First-principles data

r2SCAN+rVV10 predicts that Sn5TeS4 (space group C2/m) has an interband ε2 (3 eV) of 20 and an interband ε2 (5 eV) of 5.9.